Within DFT (LDA), In5GaAs2Sb4 (space group C2) is found to have a V/N of 30.6 Å3/atom.

ordered In₀.₅Al₀.₅YN₂ (space group I-4) was studied in DFT-PBEsol, where its G_VRH equals 38.03 GPa, its Hill-averaged Young's modulus equals 104.4 GPa, its elastic stiffness coefficient c11 equals 175.2 GPa, its elastic stiffness coefficient c12 equals 119.0 GPa and its elastic stiffness coefficient c13 equals 125.6 GPa.

Within DFT-PBEsol, cadmium metastannate (space group P2₁/m) is found to have a V/N of 15.0 Å3/atom.

InAlO₃ (space group R32) was studied in DFT-r2SCAN, where its me* equals 0.29 m_e.

SrCoSi (space group P4/nmm) was studied in DFT-r2SCAN, where its unit-cell edge length a equals 3.890 Å, its c equals 9.091 Å, its ρ equals 4.217 g/cc and its mean nearest-neighbour distance equals 2.556 Å.

Hf₂ZnCu (space group P4/mmm) was studied in DFT-PBEsol, where its enthalpy of formation equals -0.14 eV per atom.

Within N12-SX, CuMgPtSb (space group F-43m) is found to have a density of states within about 0.2 eV of the Fermi energy of 0.152 states/eV per atom and a ⟨vF⟩ of 8.319 10⁵ m/s.

Within TM, TlGaF₆ (space group R-3) is found to have an enthalpy of formation of -2.30 eV per atom.